| Crystal | Case | Functional | Shortest bond from adsorbate C to surface Ir [Å] | Longest C-H bond length within the adsorbate [Å] | C-C bond length within the adsorbate [Å] |
|---|---|---|---|---|---|
| C2H5 on CH2CHCH2/Ir(111) at a precoverage of 2.9 CH2CHCH2/nm² | 1.03 nm² surface supercell | rev-vdW-DF2 | 2.13 | 1.11 | 1.52 |